DFT results

trigonal Al5In2BN8 in #156 by HSE06@PBE => theoretical bandgap energy 2.06 eV